DFT results

| compound | space group | system | method | remark | VBM depth below vacuum [eV] | measured |
|---|---|---|---|---|---|---|
| beta-AgVO3 | Cm | (010) surface, ending in AgVO3 over AgVO3, from the bulk band edges | HSE06 hybrid DFT | - | 7.41 | - |
| InGeTaS₅ | P1̄ | (101) facet, 3 S termination above InS₂, from the bulk band edges | HSE06 hybrid DFT | - | 6.07 | - |
| tetragonal magnesium cobalt hydride | - | (201) facet, 2 H (out of CoH₄) termination above half a layer of Mg, CoH₂ (out of CoH₄) and Mg₂H₂, from the bulk band edges | HSE06 hybrid DFT | - | 3.94 | - |
| Mg₃TeSe₂ | Cc | (331̄) facet, Mg termination above Mg₂TeSe₂, from the bulk band edges | r2SCAN+rVV10 | - | 6.20 | - |
| Na₃La₉O₂₇B₈ | P6̄2m | (101̄2) facet, O (out of O₂B) termination above half a layer of O, LaO, OB (out of O₂B) and NaLaO₄B₂, from the bulk band edges | r2SCAN meta-GGA | - | 5.56 | - |
| Na₂H₄Te₂O₇ | P1̄ | (010) facet, H termination above H, O, HO and H, from the bulk band edges | HSE06 hybrid DFT | - | 5.81 | - |
| erbium oxyselenide (Er₂O₂Se) | P3̄m1 | (011̄1) facet, O termination above Er, from the bulk band edges | HSE06 hybrid DFT | 4f levels left out | 5.44 | - |
| α-antimony telluride | - | (0001) facet, Te termination above Sb, from the bulk band edges | r2SCAN+rVV10 | - | 4.64 | - |
| CdC10N2H8I2 | Cmmm | (021) surface, ending in 4 H over C4I, from the bulk band edges | HSE06 hybrid DFT | - | 6.28 | - |
| AlMgON | Pca2₁ | (110) facet, AlN termination above AlN, from the bulk band edges | HSE06 hybrid DFT | - | 6.47 | - |
| alpha-zinc phosphate | C2/c | (112̄) facet, Zn termination above ZnO₂, from the bulk band edges | r2SCAN meta-GGA | - | 7.72 | - |
| Ag₂SrBaSe₂F₂ | P4mm | (100) facet, SrAgSeF termination above BaAgSeF, from the bulk band edges | r2SCAN meta-GGA | - | 4.59 | - |
| K2MgCl4 | I4/mmm | (101) surface, ending in half a plane of Cl over K, from the bulk band edges | HSE06 hybrid DFT | - | 7.47 | - |
| Ba(OH)2·H2O | Pmc21 | (120) surface, ending in H over half a plane of O2H2, half a plane of O2H2, O, Ba, H and H, from the bulk band edges | r2SCAN+rVV10 | - | 5.68 | - |
| Tl₆TeO₆ | R3̄ | (112̄0) facet, Tl termination above O, from the bulk band edges | r2SCAN meta-GGA | - | 4.81 | - |
| CuCaAs | P6₃/mmc | (101̄2) facet, CuAs termination above 2 Ca, from the bulk band edges | HSE06 hybrid DFT | - | 3.27 | - |
| CaSb₂F₈ | C2/m | (110) facet, F termination above F and Sb, from the bulk band edges | r2SCAN+rVV10 | - | 6.49 | - |
| calcium metagermanate perovskite | Pnma | (010) facet, O termination above Ge, from the bulk band edges | r2SCAN meta-GGA | - | 7.45 | - |
| swedenborgite Be₄NaSbO₇ | - | (0001) facet, Sb termination above 4 O, from the bulk band edges | HSE06 hybrid DFT | - | 6.79 | - |
| calcium metatantalate (CaTa₂O₆) | C2/m | (010) facet, CaTa₂O₆ termination above CaTa₂O₆, from the bulk band edges | r2SCAN meta-GGA | - | 7.10 | - |
| In2Te5(I) | Cc | (001) surface, ending in Te over Te and In, from the bulk band edges | r2SCAN+rVV10 | - | 5.18 | - |
| ammonium tetrafluoroaluminate (NH₄AlF₄) | P4₂/mbc | (100) facet, F termination above H, from the bulk band edges | r2SCAN+rVV10 | - | 9.35 | - |
| Si₂NCl₅ | P2₁/c | (010) facet, Cl termination above Cl and Cl, from the bulk band edges | HSE06 hybrid DFT | - | 8.36 | - |
| CaFeOSe | Cmc21 | (130) surface, ending in O over Fe, from the bulk band edges | HSE06 hybrid DFT | - | 5.24 | - |
| magnesium oxide (MgO) | - | (110) facet, MgO termination above MgO, from the bulk band edges | HSE06 hybrid DFT | - | 6.41 | MgO (Fm-3m): ionisation energy = 9.1 eV (UPS) |
| Sc₂TeS₂ | Immm | (001) facet, half a layer of Te termination above Sc, from the bulk band edges | HSE06 hybrid DFT | - | 6.56 | - |
| chromium vanadate-III | - | (112) facet, 2 O termination above O, from the bulk band edges | r2SCAN+U | - | 7.45 | - |
| AgGaTeSe | I212121 | (110) surface, ending in AgGaTe2 over Se, from the bulk band edges | HSE06 hybrid DFT | - | 5.69 | - |
| ZrCu₂F₈ | I222 | (011) facet, F termination above CuF, from the bulk band edges | HSE06 hybrid DFT | - | 11.69 | - |
| Y₃Gd₅O₁₂ | I2₁2₁2₁ | (101) facet, GdO₂ termination above O, from the bulk band edges | r2SCAN meta-GGA | - | 5.06 | - |
| Sr2Ca2SbAsO | I4mm | (210) surface, ending in Sr2Ca2SbAsO over Sr2Ca2SbAsO, from the bulk band edges | HSE06 hybrid DFT | - | 3.60 | - |
| zinc peroxide (ZnO₂) | Pa3̄ | (210) facet, half a layer of O termination above half a layer of Zn, half a layer of O and O, from the bulk band edges | r2SCAN meta-GGA | - | 5.78 | - |